Calculated properties

AlAs3Ni12 (#123) by r2SCAN → absorptive part of the interband relative permittivity at 3 eV 9.4, absorptive part of the interband relative permittivity at 5 eV 9.0
V11CrB8 (P2/m) by r2SCAN → absorptive part of the interband relative permittivity at 3 eV 21, absorptive part of the interband relative permittivity at 5 eV 12
CoSe5 (P2/m) by r2SCAN → absorptive part of the interband relative permittivity at 0.5 eV 31, absorptive part of the interband relative permittivity at 0.75 eV 14, absorptive part of the interband relative permittivity at 1 eV 12, absorptive part of the interband relative permittivity at 1.25 eV 15, absorptive part of the interband relative permittivity at 1.5 eV 25, absorptive part of the interband relative permittivity at 2 eV 22
InIr2Zr (#139) by r2SCAN → absorptive part of the interband relative permittivity at 0.5 eV 2.1, absorptive part of the interband relative permittivity at 0.75 eV 5.6, absorptive part of the interband relative permittivity at 1 eV 10, absorptive part of the interband relative permittivity at 1.25 eV 11, absorptive part of the interband relative permittivity at 1.5 eV 12, absorptive part of the interband relative permittivity at 2 eV 19
LaNiAuGe2 (P4/nmm) by r2SCAN → absorptive part of the interband relative permittivity at 0.5 eV 40, absorptive part of the interband relative permittivity at 0.75 eV 27, absorptive part of the interband relative permittivity at 1 eV 24, absorptive part of the interband relative permittivity at 1.25 eV 21, absorptive part of the interband relative permittivity at 1.5 eV 18, absorptive part of the interband relative permittivity at 2 eV 15
AgCY2 (#166) by r2SCAN → absorptive part of the interband relative permittivity at 3 eV 9.3, absorptive part of the interband relative permittivity at 5 eV 4.9
CoNiP (P4/nmm) by r2SCAN → absorptive part of the interband relative permittivity at 3 eV 13, absorptive part of the interband relative permittivity at 5 eV 8.5
Al4MgPd3Sr2 (#115) by r2SCAN → absorptive part of the interband relative permittivity at 3 eV 3.8, absorptive part of the interband relative permittivity at 5 eV 4.3